cubic potassium bismuth sulfide (KBiS2) (Fd-3m, No. 227)
functional: r2SCAN+rVV10
E_f: -0.9 eV atom⁻¹

cubic Cu6InO8 (Fm-3m, No. 225)
functional: r2SCAN
magnetization M: 0.1 Bohr magnetons per atom

orthorhombic ScHf6TaGe16 (Cmm2, No. 35)
functional: r2SCAN
calculated density: 9.64 g cm⁻³
E_hull (compound itself excluded from the hull): 28 meV per atom
E_coh: 5.12 eV atom⁻¹
DOS at EF: 0.29 per eV per atom

orthorhombic ordered Rb0.5K0.5TaTeO6 (Imm2, No. 44), neutral vacancy on the oxygen sublattice
functional: HSE06
change in total supercell magnetisation on introducing a vacancy: 0.00 μ_B

orthorhombic Li3AlO3 (C2221, No. 20)
functional: r2SCAN
E_f: -2.5 eV atom⁻¹

cubic Ho3Ni6Al2 (Im-3m, No. 229)
functional: r2SCAN
E_f: -0.6 eV atom⁻¹

orthorhombic MgIrSn (Fddd, No. 70)
functional: r2SCAN
shear modulus G: 37 GPa
Young's modulus of elasticity: 100 GPa

monoclinic WFeAs4 (P21/c, No. 14)
functional: LDA
bulk modulus B: 153 GPa